Computed values

1. Pb5SSe3Te (space group Cm): M06-HF theoretical widest gap near the Fermi level 5.475 eV, theoretical gap between filled and empty levels 5.475 eV
2. Ag2Cu3In (space group Cm, No. 8): SevenNet-l3i5 (machine-learned potential) (remark: without LO-TO splitting) highest zone-center phonon frequency 203 cm-1
3. Mg2V2O7 (space group C2/m), (110) surface, 5.0 Å film: DFT-r2SCAN surface energy 0.67 J/m2
4. CoNi4 (space group I4/m), (001) surface, 6.9 Å film: mBEEF density of states within about 0.2 eV of the Fermi level 0.682 states/eV per atom, spin polarisation near the Fermi level -59.16 %, largest spin moment on one atom 2.019 μB
5. Hf2Pd9Sn (space group P4/mmm): DFT-PBEsol density of states within about 0.4 eV of the Fermi level 0.158 states/eV per atom
6. Ga4AlP3As2 (space group Cm), neutral Ga vacancy (site 4 of 4), 30-atom cell, from the pure elements: DFT-PBEsol formation energy 4.12 eV
7. Mg5ZnGa4 (space group P4/mmm): DFT-PBEsol formation energy -0.11 eV/atom
8. Ti6C5 (space group C2/m, No. 12): PET-OMat-S (machine-learned potential) shear modulus (Hill average) 146.8 GPa, Young's modulus (Hill average) 354.5 GPa, Poisson's ratio (Hill average) 0.207, longitudinal speed of sound in a polycrystal 9.219 km/s, transverse speed of sound in a polycrystal 5.601 km/s, elastic Debye temperature 823.4 K
9. Sr2CdSb2 (space group Cmc21), (100) surface, 4.7 Å film: DFT-PBEsol surface energy 0.72 J/m2
10. Ti2Mo3 (space group R-3m): r2SCAN+SOC density of states within about 0.2 eV of the Fermi level 0.949 states/eV per atom
11. WCrFe (space group Imma, No. 74): DFT-r2SCAN lattice constant a 4.622 Å, lattice constant b 4.844 Å, lattice constant c 6.592 Å
12. PdAl (space group P213, No. 198), (110) surface, 3.4-Å-thick slab: MACE-MPA-0 (machine-learned potential) surface energy 1.48 J/m2